DFT-PBEsol gives Sb substituting for Bi in RbFe2Bi2 in I4/mmm (10% Sb) a lattice constant a of 3.560 Å, a lattice constant c of 19.13 Å, a mean distance from the doped site to its 4 nearest neighbours of 2.611 Å and a change in volume per atom of -0.511 %.

rev-vdW-DF2 gives ordered MoSe0.5Te1.5 in Pmm2, No. 25 a lattice constant a of 3.476 Å, a lattice constant b of 13.88 Å, a lattice constant c of 6.017 Å, a density of 7.479 g/cm³, a mean distance to the nearest neighbour of 2.666 Å and a mean distance from Mo to its 6 nearest neighbours of 2.685 Å.

DFT-PBEsol gives Ge_{Si} (site 1 of 2) in ordered Ba0.5Sr0.5Si2 in P2/m, No. 10 (1 in 16) a lattice constant a of 5.156 Å, a lattice constant b of 4.028 Å, a lattice constant c of 6.924 Å, a mean distance from the doped site to its 3 nearest neighbours of 2.475 Å and a change in volume per atom of 0.620 %.

DFT-PBE gives ferroelectric lithium niobate in R3c, No. 161 a lattice constant a of 5.186 Å, a lattice constant c of 14.01 Å, a density of 4.516 g/cm³, a mean distance to the nearest neighbour of 1.924 Å and a mean distance from Nb to its 3 nearest neighbours of 1.886 Å. As measured, LiNbO3 (R3c) has a = 5.15, c = 13.864 Å (single crystal, 298 K, congruent composition) and a density of 4700 kg/m³ (single crystal, trigonal 3m).

DFT-r2SCAN predicts that ordered AlP0.375As0.625 in Pm, No. 6 has a lattice constant a of 6.856 Å, a lattice constant b of 3.959 Å and a lattice constant c of 13.13 Å.

DFT-r2SCAN gives Ti_{Ta} in ordered Ta0.5Nb0.5P in Imm2, No. 44 (1 in 9) a lattice constant a of 3.321 Å, a lattice constant b of 3.335 Å, a lattice constant c of 11.44 Å, a mean distance from the doped site to its 6 nearest neighbours of 2.520 Å and a change in volume per atom of -0.217 %.

PBE+D3(BJ) predicts that InScTe3 in Cm, No. 8 has a lattice constant a of 7.208 Å, a lattice constant b of 4.169 Å, a lattice constant c of 10.23 Å, a density of 6.043 g/cm³, a mean distance to the nearest neighbour of 2.876 Å and a β of the conventional cell of 104.2 °.

PBE+D3(BJ) predicts that Cl_{S} (site 1 of 3) in ordered WS1.5Se0.5 in R3m, No. 160 (1 in 12) has a lattice constant a of 3.185 Å, a lattice constant c of 36.93 Å, a mean distance from the doped site to its 3 nearest neighbours of 2.541 Å and a change in volume per atom of 0.269 %.

DFT-PBEsol gives Pt_{Co} in cobalt disilicide (CoSi2) in R-3m, No. 166 (under -1% of biaxial strain in the (111) plane, 1 in 8) a lattice constant a of 3.719 Å, a lattice constant c of 9.471 Å, a mean distance from the doped site to its 8 nearest neighbours of 2.438 Å and a change in volume per atom of 2.070 %.

DFT-PBEsol gives F_{O} (site 1 of 6) in ordered Ba1.5Sr1.5P2O8 in C2/m, No. 12 (1 in 16) a lattice constant a of 14.09 Å, a lattice constant b of 5.499 Å, a lattice constant c of 9.641 Å, a mean distance from the doped site to its nearest neighbour of 2.386 Å and a change in volume per atom of 2.523 %.

DFT-PBE predicts that Pb_{Al} in alpha-sodium aluminate (under +1.2% of biaxial strain in the (0001) plane (on the ordered crystal's own axes), 1 in 7) has a lattice constant a of 2.935 Å, a lattice constant c of 16.45 Å, a mean distance from the doped site to its 6 nearest neighbours of 2.250 Å and a change in volume per atom of 2.338 %.

DFT-PBE gives Sn substituting for Al (next to 3 As and 1 P) in In2Al2P3As in R3m (1 in 8) a lattice constant a of 4.117 Å, a lattice constant c of 40.38 Å, a mean distance from the doped site to its 4 nearest neighbours of 2.644 Å and a change in volume per atom of 2.167 %.